DFT results

crystal & symmetry & case & method & remark & result \\
\hline
hexagonal KAs$_{4}$O$_{6}$Br & No. 191 & neutral As-site vacancy, 36-site supercell & DFT-r2SCAN & - & largest spin moment on one atom 0.289 μB \\
monoclinic InAl$_{2}$As$_{2}$Sb & No. 6 & Ga incorporated on the In sublattice (next to 3 As and 1 Sb), 1/4 substitution & DFT-PBEsol & - & substitution energy -0.23 eV \\
rhombohedral Ca$_{4}$IrO$_{6}$ & No. 167 & vanadium incorporated on the Ir sublattice, 1/4 substitution & DFT-PBEsol & - & computed widest gap near the Fermi level 2.078 eV; computed gap between filled and empty levels 0.000 eV \\
rhombohedral Cs$_{3}$Al$_{2}$GaBi$_{3}$H$_{3}$ & No. 146 & - & DFT-HSE06 & - & mean electron mass 0.06 m_e \\
hexagonal Hf$_{6}$MnAsP & No. 174 & - & MS-B86bl & doubtful: it includes the strain energy of another functional's geometry & energy of mixing from Hf6MnAs2 and Hf6MnP2 in the P-62m structure -1.223 meV/atom \\
monoclinic NiTa$_{2}$S$_{6}$ & No. 12 & freestanding sheet, layer number N = 1 & r²SCAN+rVV10 & - & work function 5.71 eV \\
monoclinic ScBiSe$_{3}$ (0 1 0) surface & No. 11 & 3.9 Å thick & DFT-HSE06 & - & computed band gap 2.55 eV \\
rhombohedral KBiSTe & No. 160 & - & r²SCAN+D3(BJ)+SOC & doubtful & hole mass (harmonic mean over directions) 0.346 m_e \\